DFT results

Nb2Cu3Al in P63/mmc, neutral Cu-on-Al antisite, 36-atom cell, from the pure elements
functional: SevenNet-l3i5 (machine-learned potential)
defect formation enthalpy ΔH$_{f}$: 1.14 eV

ordered Hg$_{0.5}$Zn$_{0.5}$C$_{2}$N$_{2}$Se$_{2}$ in P1, No. 1, neutral C vacancy, supercell size: 28 atoms, reference: pure elements
functional: r2SCAN
remark: doubtful: it relaxed to a cell whose proportions differ from the given one's by over 8%
defect formation enthalpy ΔH$_{f}$: 2.06 eV

BiAg$_{14}$Au in Amm2, No. 38, neutral Ag vacancy (site 3 of 7), supercell size: 32 atoms, reference: pure elements
functional: r²SCAN+rVV10
defect formation enthalpy ΔH$_{f}$: 0.77 eV

CdAl2Te4 in P-42m, neutral He interstitial, 28-atom cell, from the pure elements
functional: r²SCAN+D3(BJ)-ATM
defect formation enthalpy ΔH$_{f}$: 0.48 eV